First-principles data

[HSE] ordered In0.25Al0.75P (space group P-43m, cubic), Nb dopant on an In site (NbIn), alloy with an ordered atomic arrangement: distance from the Nb atom to its nearest neighbour, P (charge +2) = 2.40 Å, displacement of the Nb atom from the lattice site (charge +2) = 0.03 Å, distance from the Nb atom to its nearest neighbour, P (charge +1) = 2.42 Å, displacement of the Nb atom from the lattice site (charge +1) = 0.02 Å, distance from the Nb atom to its nearest neighbour, P (charge 0) = 2.46 Å, displacement of the Nb atom from the lattice site (charge 0) = 0.01 Å